Simulation summary

| formula | space group | functional | density of states at the Fermi level [per eV per atom] |
|---|---|---|---|
| Pd$_3$Bi | I4/mmm | DFT-r2SCAN | 0.36 |
| Hf1 Nb1 O1 Sc2 | P4/mmm | DFT-r2SCAN | 0.62 |
| FeNiPdPt | I$\bar{4}$m2 | DFT-r2SCAN | 0.93 |
| MgZrZnIn | Pmmm | DFT-r2SCAN | 0.35 |
| Y$_5$BS$_4$ | I4/m | DFT-r2SCAN | 0.27 |
| Pd$_2$In$_2$Sn | Pmmn | DFT-r2SCAN | 0.28 |
| Hf2Ni2Sn | P4/mbm | DFT-r2SCAN | 0.37 |
| AgSnIrS3 | Cmcm | DFT-r2SCAN | 0.058 |
| GdZn$_2$ | Imma | DFT-r2SCAN | 0.70 |
| Mn$_6$AlGe | P4/mmm | DFT-r2SCAN | 0.49 |
| Y6Ru5Rh | Immm | DFT-r2SCAN | 0.52 |
| Sr$_2$Ag$_4$Ga$_3$Ge | P$\bar{4}$m2 | DFT-r2SCAN | 0.41 |
| Ti$_{10}$Ge$_3$Sb$_3$ | P$\bar{6}$2m | DFT-r2SCAN | 0.70 |
| RuRh$_3$Al$_4$ | Pmmm | DFT-r2SCAN | 0.17 |
| BaMg4 | I4/mmm | DFT-r2SCAN | 0.51 |
| ordered Ba$_{0.5}$Sr$_{0.125}$Ca$_{0.375}$ | Pmn2$_1$ | DFT-r2SCAN | 0.40 |
| Y2AgZn3 | Fmmm | DFT-r2SCAN | 0.64 |
| Ti4GeSi7 | P-1 | DFT-r2SCAN | 0.23 |
| Sc$_3$CoAl$_3$Sn$_2$ | P$\bar{6}$2m | DFT-r2SCAN | 0.32 |
| Ti3AuAl2 | Cmmm | DFT-r2SCAN | 0.52 |
| TaO$_2$ | Pbca | DFT-r2SCAN | 0.049 |
| Ba$_3$In$_2$Ga$_2$Ge$_4$ | P$\bar{3}$m1 | DFT-r2SCAN | 0.31 |
| ZrPd$_8$ | I4/mmm | DFT-r2SCAN | 0.82 |
| V$_2$CrGe$_6$ | C222 | DFT-r2SCAN | 0.23 |